First-principles data

With rev-vdW-DF2, we obtain for CH₃NCHC* dissociation to CH₂NCHC* + H* on the CoSi(100) surface exposing both Co and Si (remark: not checked against measurements) a reaction energy (each species adsorbed separately) of 0.89 eV.
Calculations on the reaction Ni(tmeda)Cl2* + H* → Ni(tmeda)Cl* + HCl* on Al/Ni-terminated NiAl(110) (tmeda: tetramethylethylenediamine) with r²SCAN+rVV10//rev-vdW-DF2 (remark: this method puts whole depositions too far uphill) yield a reaction energy (each species adsorbed separately) of 0.70 eV.
Calculations on the reaction Ir(EtCp)(cod)* → Ir(cyclo[CCH2CH2CHCHCH2CH2CH])(EtCp)* + H* on Ir(211) (cod: 1,5-cyclooctadiene) with RPBE//rev-vdW-DF2 (remark: this method puts whole depositions too far uphill) yield a reaction energy (each species adsorbed separately) of -1.80 eV.
Calculations on the decomposition of surface-bound SiH₃N(CH₃)₂ to surface-bound N(CH₃)₂ and SiH₃ on silicon-terminated Mo₅Si₃(110) with optB88-vdW//rev-vdW-DF2 (remark: not checked against measurements) yield a reaction energy (each species adsorbed separately) of -0.94 eV.
With RPBE//rev-vdW-DF2, we obtain for the reaction cyclo[C(CH3)CH2CH2CHCH]* → MeCpH* + H* on Al/Sc-terminated Al3Sc(111) (MeCpH: 1-methylcyclopentadiene) (remark: not checked against measurements) a reaction energy (each species adsorbed separately) of 0.13 eV.
With optB88-vdW//rev-vdW-DF2, we obtain for the decomposition of adsorbed Al(acac)I to adsorbed Al(acac) and an adsorbed iodine atom on the Al/Ir-terminated (110) surface of IrAl (acac: acetylacetonate) (remark: this method puts whole depositions too far uphill) a reaction energy (each species adsorbed separately) of -0.24 eV.
Calculations on the reaction Rh(acac)* + H* → Rh* + Hacac* on Al/Rh-terminated RhAl(110) (Hacac: acetylacetone (enol), acac: acetylacetonate) with RPBE//rev-vdW-DF2 (remark: this method puts whole depositions too far uphill) yield a reaction energy (each species adsorbed separately) of 0.86 eV.
Calculations on the reaction GeH3* + H* → GeH2* + H2(g) (elimination from an adsorbed fragment; the group's H leaves with the other site's H) at two bonded surface atoms (Si-GeH3 and Si-H) on otherwise H-covered Si(110) (1.25 nm² cell) with rev-vdW-DF2//r²SCAN+rVV10 (remark: not checked against measurements; the path's product lies well above the lowest) yield a reaction energy (to the separated products) of 2.06 eV, a reaction energy (to the adsorbed products, before desorption) of 1.98 eV and a desorption energy of the gaseous product of 0.08 eV.
With HSE06-D3(BJ)//r²SCAN+rVV10, we obtain for the etch step (*NH)2(*O)Si(OH) + H2O(g) → (*NH)(*O)Si(OH)2 + *NH2 (H2O breaking the Si-N back bond) on amorphous Si2N2O with 1.7 NH2, 3.4 OH and 3.4 NH per nm² (at the Si that starts bonded to O at 1.62, O at 1.66, N at 1.70 and N at 1.73 Å, whose 1.73 Å bond breaks, 1.18 nm² cell) (remark: not checked against measurements; its edge-sharing tetrahedra may be unusually reactive; one patch of a glass that a learned potential made; one site of one small amorphous model; the surface is metastable, as it has a lower form) a reaction energy (from the separated reactants to the product) of -0.80 eV.
With rev-vdW-DF2, we obtain for the elementary step CH₃CH* → CH₃* + CH* on the Mo/N termination of β-Mo₂N(001) (remark: not checked against measurements) a reaction energy (each species adsorbed separately) of -0.56 eV.
Calculations on the reaction Al(CH3)2* + CuI* → Al(CH3)2I* + Cu* on Cu(111) with optB88-vdW//rev-vdW-DF2 (remark: this method puts whole depositions too far uphill) yield a reaction energy (each species adsorbed separately) of -0.08 eV.
With optB88-vdW//r²SCAN+rVV10, we obtain for the reaction C5H13O2Si* + H2O → C5H14O2Si + OH* at a full inhibitor layer of trimethoxy(propyl)silane (bound by Si(nPr)(OMe)3 → SiC5H13O2* + CH2O* + ½ H2; 2.0 per nm²) on bare Mo(110) slab (lateral cell area: 1.54 nm²) (remark: r2SCAN+rVV10 missed its lab check on layers' densities and losses; other bonds change too) a reaction energy (from the separated reactants to the adsorbed products) of -0.72 eV, a reaction energy (from the separated reactants to the separated products) of 0.68 eV and a desorption energy of the gaseous product of 1.40 eV.
With rev-vdW-DF2, we obtain for H* + WCl₂* → HCl* + WCl* on Si-terminated tetragonal WSi₂(112) (remark: this method puts whole depositions too far uphill) a reaction energy (each species adsorbed separately) of 1.46 eV.
Calculations on the reaction [C4H9S]* + HfCp2Cl2 → Cl* + [C4H9S]Hf(C5H5)2Cl (HfCp2Cl2 = dichlorobis(cyclopentadienyl)hafnium) at a full inhibitor layer of butanethiol (bound by BuSH + OH* → C4H9S* + H2O; 3.3 per nm²), less one molecule per cell, on a-HfO₂ with a surface OH coverage of 6.7 per nm² (lateral cell area: 1.19 nm²) with ωB97M-V//r²SCAN+rVV10 (remark: not checked against measurements; in the adsorbed product the ligand only bridges to the surface; one patch of a glass that a learned potential made) yield a reaction energy (from the separated reactants to the adsorbed products) of -0.57 eV.
With ωB97M-V//r²SCAN+rVV10, we obtain for the reaction Ru(C6H6)(chd) → Ru(C6H6)* + chd (with further changes of bonds; Ru(C6H6)(chd) = (benzene)(1,3-cyclohexadiene)ruthenium) on a-SiO₂ with a surface OH coverage of 4.1 per nm² (lateral cell area: 1.45 nm²) (remark: not checked against measurements; one patch of a glass that a learned potential made; other bonds change too; the slab has a lower form) a reaction energy (from the separated reactants to the separated products) of 1.24 eV.
Calculations on Hf(NH₂)I₂* dissociation to Hf(NH)I₂* + H* on the HfN(100) surface exposing both Hf and N with r²SCAN+rVV10//rev-vdW-DF2 (remark: this method puts whole depositions too far uphill; the program warned about an electronic state) yield a reaction energy (each species adsorbed separately) of -0.59 eV.
With PBE0-D3(BJ) on r²SCAN+rVV10 geometries, we obtain for the reaction Hf-O + HF → Hf-F + H-O of one molecule with one Hf-O bond in amorphous phase of Hf₂Si₂O₅N₂ (scission of one 1.96 Å bond chosen for its low-energy product, with 6 O around the attacked hafnium and 2 Hf subtending 147° at the leaving oxygen) (remark: the same calculation in r2SCAN+rVV10 missed its lab check on reaction energies; a learned potential made the glass; other bonds change too; the search is unsure in glasses with a metal; the molecule splits at another bond first; the attacked bond doesn't fully break) a reaction energy (from the free gas and the empty glass, negative if favourable) of -2.46 eV.
With HSE06-D3(BJ)//r²SCAN+rVV10, we obtain for the etch step (*Ge)(*GeF)(*Si)SiF → the surface without it + SiF2(g) (SiF2 leaving, with its neighbour's F) on Si₀.₅Ge₀.₅(100)-(2×1), with one F on each dimer atom (initial bond lengths at one Si site: Si–F 1.59 Å, Si–Si 2.36 Å, Si–Ge 2.39 and 2.47 Å, cell area 1.22 nm²) (remark: r2SCAN+rVV10 missed its lab check on desorption; for the first to leave a perfect terrace; one random arrangement of the alloy; other bonds change too) a reaction energy (to the separated products) of 3.16 eV.
With optB88-vdW//rev-vdW-DF2, we obtain for CH₂C* dissociation to CHC* + H* on the NiSi(111) surface exposing both Ni and Si (remark: not checked against measurements) a reaction energy (each species adsorbed separately) of 0.51 eV.
Calculations on the dissociation of adsorbed HCN into adsorbed CH and N on F-precovered Ru(0001) (7.9 F atoms per nm²) (simulation cell of 1.02 nm² in the surface plane) with RPBE//rev-vdW-DF2 (remark: not checked against measurements) yield a reaction energy (each species adsorbed separately) of -1.27 eV.
With rev-vdW-DF2//r²SCAN+rVV10, we obtain for the ligand transfer F* + GaCl3 → Cl* + GaFCl2, which hands Cl to a top Al atom (originally bonded to 5 F) on α-AlF₃(011̄2) (CN = 5 site) (lateral cell area of 1.92 nm²) (remark: not checked against measurements; the ligand ends on another atom) a reaction energy (from the separated reactants to the separated products) of 0.69 eV.
Calculations on the elementary step CH₃CH₂CH₂* → CH₃CH₂CH* + H* on the Si-terminated (210) surface of HfSi (cell with b < c < a) with RPBE//rev-vdW-DF2 (remark: not checked against measurements) yield a reaction energy (each species adsorbed separately) of -0.10 eV.
With RPBE//rev-vdW-DF2, we obtain for the reaction CCHCHC* → CCHCC* + H* on W(110) (remark: not checked against measurements) a reaction energy (each species adsorbed separately) of 0.05 eV.
With rev-vdW-DF2, we obtain for TaBr₂* + H* → TaBr* + HBr* on the N-terminated ε-TaN(101̄1) surface (remark: this method puts whole depositions too far uphill) a reaction energy (each species adsorbed separately) of 2.35 eV.